Computed values

At the HSE06 ΔSCF on r2SCAN+rVV10 geometries level, an F atom (in F5Mo; bonded to Mo; accepting an H bond from O; one of 4 alike) of the adsorbed product of the step O-H* + MoF6 → O-MoF5* + HF on hydroxylated α-Al2O3(0001), with 15.3 bridging OH per nm² (coverage 0.73 per nm²) (remark: its lab check passed, but had no case like this; the product may have lower forms; less sure, as electrons probably drifted into a level that the hole pulls down) shows a BE(F 1s) relative to E_vac of the surface prior to adsorption (single-line experimental calibration) of 689.91 eV.
At the PBEsol ΔSCF on r2SCAN+rVV10 geometries level, an F atom (bonded to C; one of 3 alike) of intact adsorbed CF3COOH on OH-terminated m-HfO₂(-111) (terminal OH: 2.3 nm⁻², bridging OH: 2.3 nm⁻²) (surface coverage 0.76 nm⁻²) (remark: its lab check passed, but had no case like this; at best metastable, as a reacted form is lower; a bond of the surface opens) shows a BE(F 1s) relative to E_vac of the surface prior to adsorption (single-line experimental calibration) of 692.65 eV.